First-principles data

[DFT-PBEsol] ruthenium in P6_3/mmc, kink along the alternating A/B close-packed steps between (0001) terraces, averaged over ruthenium atoms having 11 neighbors within a 3.15 Å radius and over type A and type B step edges, from high-index (-1 3 -2 18) without reconstruction, 6.7 Å between kinks, terraces of width 8.4 Å: displacement u⊥ from the bulk lattice site (normal to the vicinal plane, positive outwards) = 0.03 Å, average relative bond-length change Δd/d_bulk = -0.4 %, εd − EF (occupied states only) = -3.19 eV
[rev-vdW-DF2//r2SCAN+rVV10] bare tetragonal W2N(001), of the β-Mo2N type, reaction H2 → H* + H* (on the surface's metal atoms), A = 1.46 nm² per cell (remark: not checked against measurements; its electronic state is in doubt; the slab has a lower form): ΔE_rxn (separated reactants → adsorbed products, surface annealed) = -1.10 eV